Calculated properties

1. MgBe2Se3 (space group No. 36): HSEsol formation energy -1.08 eV per atom